Task: estimate the DFT (r2SCAN) result for Ni2Hf3Si3 (Cmcm).
Answer: ΔHf -0.90 eV/atom

Q: What does DFT (r2SCAN) give for MnMo2W2 (P4/nmm)?
A: The ΔHf is 0.00 eV/atom.

Q: What does r²SCAN+U give for Al2Fe2YLaSr2O11 (P4/mmm)?
A: The ΔHf is -3.02 eV/atom.

Task: estimate the r²SCAN+rVV10 result for Cu2PdSb2 (P63/mmc).
Answer: ΔHf -0.01 eV/atom